Calculated properties

With r²SCAN, we obtain for a Si dangling bond (backed by three Si, a centre of the Pb family) with added SH near the interface of SiO2 on Si0.75Ge0.25(110) coherently strained to Si (z = 0.8 Å into Si0.75Ge0.25, with z = 0 at interface 2) (remark: one site in one model; this method missed its lab check) a length of the S-H bond, charge 0 of 1.331 Å, a harmonic S-H stretching-mode wavenumber (q = 0) of 2761 cm-1, an anharmonic S-H stretch wavenumber, charge state 0 of 2665 cm-1, a harmonic S-D stretch wavenumber at charge state 0 of 1983 cm-1 and an anharmonic S-deuterium stretching vibrational frequency in the 0 charge state of 1933 cm-1.

Calculations on an As dangling bond (backed by two Ga) with added SH near the interface of Al2O3 on As-terminated GaAs(001) (at a depth of 0.7 Å in GaAs, measured from interface 1 between its upper As-terminated (001) face and Al2O3) with r²SCAN (remark: one site in one model; the passivant doesn't stay bonded at the defect; the defect moves or rebonds away from this site; this method missed its lab check) yield a length of the S-H bond, charge 0 of 1.342 Å, a harmonic S-H stretching-mode wavenumber (q = 0) of 2660 cm-1, an anharmonic S-H stretch wavenumber, charge state 0 of 2555 cm-1, a harmonic S-D stretch wavenumber at charge state 0 of 1910 cm-1 and an anharmonic S-deuterium stretching vibrational frequency in the 0 charge state of 1856 cm-1.